First-principles data

crystal; symmetry; functional; remark; highest phonon wavenumber at q = 0 (without LO–TO splitting) [cm⁻¹]
Al4GaAs5; Cm; DFT (PBEsol); without LO-TO splitting; 365